Task: estimate the WC result for PbSnSbBi (space group R3m).
Answer: calculated band gap 0.00 eV

Task: estimate the rev-vdW-DF2 result for Cs2AuInBr6 (space group Fm-3m) (at 0.5 GPa).
Answer: calculated band gap 0.00 eV

Task: estimate the WC result for Bi2TeSe (space group P3m1) (remark: doubtful: the gap is so narrow that the bands may be crossed or inverted).
Answer: calculated band gap 0.12 eV

Q: What does PBE0@PBE give for a two-dimensional (2D) nanosheet of BiSbTe3?
A: The calculated band gap is 1.69 eV.

Task: estimate the GGA-PBEsol result for KPb2AsF2 (space group P-6m2) (at 2 GPa) (remark: doubtful: the gap is so narrow that the bands may be crossed or inverted).
Answer: calculated band gap 0.12 eV

Task: estimate the revPBE result for CuGaO2 (space group P3m1) (at 6 GPa).
Answer: calculated band gap 0.00 eV
In the lab, CuGaO2 (phase not stated) at ambient pressure shows an optical gap of 3.6 eV (direct absorption edge, at F and L points).

Q: What does GLLB-SC give for GeSi2O6 (space group C2) (+1.2% uniaxial strain along [001])?
A: The calculated band gap is 8.06 eV.

Q: What does HSE06@PBE give for LiNbS3 (space group R-3) (-0.75% uniaxial strain along [1-100])?
A: The calculated band gap is 1.80 eV.

Q: What does LDA give for MgHF (space group F-43m)?
A: The calculated band gap is 4.09 eV.

Q: What does GGA-PBE give for Cs2AgYBr6 (space group Fm-3m)?
A: The calculated band gap is 3.40 eV.

Task: estimate the LAK result for SnSi2 (space group I4/mmm).
Answer: calculated band gap 0.00 eV

Q: What does HSE06@PBE give for LiBiO3 (space group R-3) (on the lattice of LiNbO3)?
A: The calculated band gap is 2.84 eV.
Measurements on unstrained LiBiO3 (Pccn) find an optical gap of 1.7 eV (diffuse reflectance).

Q: What does GW (G0W0 from PBE) give for monoclinic InSe (space group C2/m)?
A: The calculated band gap is 1.59 eV.
In the lab, InSe (phase not stated) shows a band gap of 1.25 eV.

Task: estimate the r²SCAN result for Hf3VO8 (space group P-4m2) (at 6 GPa).
Answer: calculated band gap 0.00 eV

Task: estimate the SCAN result for FePtNi (space group P3m1) (on the lattice of FeCoNi).
Answer: calculated band gap 0.00 eV

Q: What does GGA-PBEsol give for LaBiAl2O6 (space group P42/mcm)?
A: The calculated band gap is 2.85 eV.